DFT results

Task: estimate the transition-state theory on rev-vdW-DF2//r2SCAN+rVV10 result for the reaction [C5H7O2]* + Ru(tmm)(CO)3 → [C5H7O2]Ru(tmm)(CO)2* + CO (Ru(tmm)(CO)3 = tricarbonyl(trimethylenemethane)ruthenium) at a full inhibitor layer of acetylacetone (enol) (bound by Hacac + OH* → C5H7O2* + H2O; 3.1 per nm²), less one molecule per cell, on amorphous Ta2O5 with 4.7×10¹⁴ OH/cm² (supercell area 1.27 nm², p_gas = 10 Pa) (remark: not checked against measurements; one patch of a glass that a learned potential made; the slab has a lower form; with estimated vibrations).
Answer: log10 of the net rate per site in s⁻¹, ignoring competing reactions (150 °C) -13.1, log10 of the net rate per site in s⁻¹, ignoring competing reactions (250 °C) -10.5 and log10 of the net rate per site in s⁻¹, ignoring competing reactions (350 °C) -8.8

Q: What does transition-state theory on rev-vdW-DF2//r2SCAN+rVV10 give for the reaction O-H* + Si2Cl6 → O-Si(SiCl3)Cl2* + HCl on methylated amorphous SiO2 (a model of SiOCH), with 2.8 Si-CH3 and 1.4 OH per nm² (1.45 nm² cell, gas at 10 Pa) (remark: this method missed its lab check on sticking probabilities; one patch of a glass that a learned potential made; the slab may have a lower form)?
A: The log10 of the net rate per site in s⁻¹, ignoring competing reactions (150 °C) is -6.3, the log10 of the net rate per site in s⁻¹, ignoring competing reactions (250 °C) is -5.5, the log10 of the net rate per site in s⁻¹, ignoring competing reactions (350 °C) is -4.9 and the log10 of the net rate per site in s⁻¹, ignoring competing reactions (450 °C) is -4.5.